formula	space group	system	theory	density of states within about 0.4 eV of the Fermi level [states/eV per atom]
CaIn6Sn	No. 123	neutral In-site vacancy (site 1 of 2), 32-site supercell	GGA-PBEsol	0.449